## FrVN2 (Fd-3m), Nb substituting for V, 1 in 8
HSE06 results
unit-cell edge length a: 8.390 Å
mean dopant-site bond length (CN = 4): 1.923 Å
change in cell volume per atom: 2.469 %